At the r2SCAN meta-GGA level, tetragonal BaSn<sub>2</sub>Ge<sub>2</sub> in I4/mmm shows a unscreened plasma energy of free electrons of 4.89 eV, a least unscreened plasma energy over polarisations of 3.35 eV, a lowest plasmon of 11.67 eV, a plasmonic quality −ε1/ε2 at 633 nm of 0.11, a sunlight absorbed by an opaque piece of 35 % and a daylight through a 10 nm film of 19 %.

According to HSE06 hybrid DFT, Ag2BiSbSe4 in Imma has a computed least direct gap of 1.49 eV, a computed band gap with spin-orbit coupling of 0.55 eV and a computed least direct gap with spin-orbit coupling of 1.35 eV.

At the r2SCAN meta-GGA level, tetragonal TiVCo<sub>2</sub> in P4/mmm shows a volume of 12.7 Å³/atom.

According to r2SCAN+rVV10, orthorhombic Rb<sub>2</sub>Hg<sub>2</sub>Bi in Immm has a permittivity at 633 nm (ε1) of 10 and a permittivity at 633 nm (ε2) of 19.

At the r2SCAN meta-GGA level, orthorhombic YNi<sub>2</sub>Al in Pmmn shows a field gradient Vzz (Al) of 3.03 ×10²¹ V/m², a field gradient's asymmetry (Al) of 0.40, a quadrupole coupling size (Al) of 10.7 MHz and a highest NQR line (Al) of 3.12 MHz.

According to r2SCAN meta-GGA, orthorhombic Ca<sub>2</sub>MgSe<sub>3</sub> in Immm has an electron effective mass of 0.43 m_e.

At the r2SCAN+rVV10 level, rhombohedral KCuAl<sub>2</sub>Cl<sub>8</sub> in R-3 shows a formation energy of -1.73 eV/atom.

At the r2SCAN meta-GGA level, La2Pd6Ge in C2/m shows a nearest neighbours (Pd–Ge) of 2.49 Å and a nearest neighbours (La–Pd) of 2.96 Å.

According to r2SCAN+rVV10, tetragonal Zn<sub>4</sub>MnTe<sub>5</sub> in I-4 has a hole mass (in the ab plane) of 0.73 m_e and a hole mass (along c) of 0.63 m_e.

At the r2SCAN meta-GGA level, orthorhombic Ca<sub>2</sub>NiPdZn in Imm2 shows a shear modulus of 29.6 GPa, a Young's modulus of 77.3 GPa, a Poisson ratio of 0.31, a density of 5.14 g/cm³, a hydrostatic bulk modulus of 65.9 GPa and a universal anisotropy index of 0.38.

At the HSE06 hybrid DFT level, rhombohedral K<sub>6</sub>PdF<sub>12</sub> in R-3 shows a sizes of the largest moments within atomic spheres (F) of 0.34 μB.

At the r2SCAN meta-GGA level, cubic Au<sub>4</sub>Sn<sub>3</sub> in I-43d shows a states at Fermi level with spin-orbit coupling of 0.37 per eV per atom.

At the r2SCAN meta-GGA level, orthorhombic CsRbCdGe in Amm2 shows an electron mass (along a) of 0.33 m_e, an electron mass (along b) of 0.35 m_e and an electron mass (along c) of 0.51 m_e.

At the r2SCAN meta-GGA level, GdRu2 in P63/mmc shows a shear modulus of 28.5 GPa, a Young's modulus of 80.7 GPa, a Poisson ratio of 0.42, a density of 11.1 g/cm³, a hydrostatic bulk modulus of 161 GPa and a universal anisotropy index of 0.09.

At the r2SCAN meta-GGA level, tetragonal Ca<sub>4</sub>La<sub>2</sub>As<sub>3</sub>O<sub>2</sub> in I4/mmm shows an elastic constant (C11) of 119 GPa, an elastic constant (C12) of 58.1 GPa, an elastic constant (C13) of 30.8 GPa, an elastic constant (C33) of 141 GPa, an elastic constant (C44) of 34.8 GPa and an elastic constant (C66) of 62.3 GPa.

According to r2SCAN meta-GGA, orthorhombic Pa<sub>2</sub>S<sub>3</sub> in Pnma has a states at the Fermi level per eV per atom of its element (Pa 6d) of 0.27, a states at the Fermi level per eV per atom of its element (Pa 5f) of 0.95 and a states at the Fermi level per eV per atom of its element (S 3p) of 0.024.

According to r2SCAN meta-GGA, orthorhombic SmV<sub>2</sub>O<sub>6</sub>(IO<sub>3</sub>) in Pbcm has an electron density of states mass of 11 m_e, an effective density of conduction states at 300 K of 9.8e+20 per cm³, a distance to the next conduction band of 0.00 eV, a hole mass of 5.6 m_e, a hole density of states mass of 6.6 m_e and an effective density of valence states at 300 K of 4.2e+20 per cm³.

At the r2SCAN+rVV10 level, orthorhombic FrRuS<sub>2</sub> in Immm shows a magnetic moment of 0.00 μB/atom.

Experiment gives K3Cr(O2)4 (I-42m) a density of 2.89 g/cm³ (tetragonal). At the r2SCAN meta-GGA level, tetragonal potassium tetraperoxochromate(V) (K<sub>3</sub>Cr(O<sub>2</sub>)<sub>4</sub>) in I-42m shows an energy above hull of 220 meV/atom, a cohesive energy of 3.67 eV/atom and a density of 2.92 g/cm³.

According to r2SCAN+rVV10, rhombohedral Pb<sub>2</sub>HgI<sub>4</sub> in R-3m has an electron density of states mass of 0.39 m_e, an effective density of conduction states at 300 K of 6.2e+18 per cm³, a distance to the next conduction band of 0.06 eV, a hole mass of 1.1 m_e, a hole density of states mass of 0.91 m_e and an effective density of valence states at 300 K of 2.2e+19 per cm³.

At the r2SCAN meta-GGA level, Pu2Pt3Si5 in Ibam shows a formation energy of -0.94 eV/atom.

According to r2SCAN meta-GGA, monoclinic YNi<sub>3</sub>Cu<sub>9</sub> in C2/m has a formation energy of -0.09 eV/atom.

According to r2SCAN+U, alpha-sodium manganese dioxide has a mean Bader basin volume (Na) of 7.6 Å³, a mean Bader basin volume (Mn) of 8.3 Å³ and a mean Bader basin volume (O) of 13.6 Å³.

At the r2SCAN meta-GGA level, monoclinic strontium aluminate (SrAl<sub>2</sub>O<sub>4</sub>) in C2 shows a shear modulus of 46.6 GPa, a Young's modulus of 118 GPa, a Poisson ratio of 0.27, a density of 3.54 g/cm³, a hydrostatic bulk modulus of 83.8 GPa and a universal anisotropy index of 0.38.

According to r2SCAN meta-GGA, tetragonal MoNiPt<sub>2</sub> in I4/mmm has a quadrupole coupling size (Ni) of 8.47 MHz and a highest NQR line (Ni) of 4.24 MHz.

At the r2SCAN+rVV10 level, tin-119 Mössbauer spectra of monoclinic ordered Sn<sub>0.5</sub>Ge<sub>0.5</sub>S<sub>2</sub> in C2/m shows an isomer shift against CaSnO3 or SnO2 (Sn) of 1.07 mm/s, a quadrupole splitting (Sn) of -0.09 mm/s, a field gradient Vzz (Sn) of 0.97 ×10²¹ V/m² and a field gradient's asymmetry (Sn) of 0.84.

At the r2SCAN meta-GGA level, Cu4Al3 in R-3 shows an elastic constant (C15) of 40.2 GPa.

At the r2SCAN meta-GGA level, the sodium chromium uranium selenide Na₂Cr₂USe₆ in No. 12 shows a formation energy of -1.23 eV/atom.

According to r2SCAN meta-GGA, orthorhombic Er<sub>2</sub>SiO<sub>4</sub>S in Cmce has a bulk modulus of 132 GPa.

According to r2SCAN+U+rVV10, the thallium silver manganese bromide Tl₂AgMnBr₅ in No. 36 has a mean Bader charge (Tl) of 0.69 e, a mean Bader charge (Ag) of 0.47 e, a mean Bader charge (Mn) of 1.36 e and a mean Bader charge (Br) of -0.64 e.

According to r2SCAN meta-GGA, La2MgIr2 in P4/mbm has an electrons per atom (filled shells, La 5d) of 2.3, a band centre from the Fermi level (filled shells, La 5d) of -2.58 eV, an electrons per atom (filled shells, La 4f) of 0.2, a band centre from the Fermi level (filled shells, La 4f) of -1.68 eV, an electrons per atom (filled shells, Ir 5d) of 8.2 and a band centre from the Fermi level (filled shells, Ir 5d) of -2.06 eV.

According to r2SCAN meta-GGA, tetragonal HfTa<sub>2</sub>Fe<sub>3</sub> in P4/mmm (remark: metallic, and in good metals electrons carry most of the heat) has a bulk over shear modulus of 2.53, a longitudinal sound speed of 4.65 km/s, a transverse sound speed of 2.36 km/s, a mean sound speed of 2.65 km/s, a Debye temperature of 321 K and a minimum lattice thermal conductivity of 0.87 W/(m K).